ZnNaAgSnSe4 (space group C2), at 2 GPa by GGA-PBE -> effective mass of electrons 0.20 m_0
InAl2N3 (space group P3m1), +3% uniaxial strain along [11-20] by GGA-PBEsol (remark: doubtful: it includes the strain energy of another functional's geometry) -> strain energy 10.64 meV atom⁻¹
CV2 (space group P-3m1) by r²SCAN -> density of electronic states g(E) within roughly 0.2 eV on either side of the Fermi level 0.412 states/eV per atom, ⟨vF⟩ 2.324 10⁵ m/s
Na6CTe (space group P-6m2), constrained to the Na6CSe lattice by GGA-PBEsol -> calculated VBM–CBM gap 0.00 eV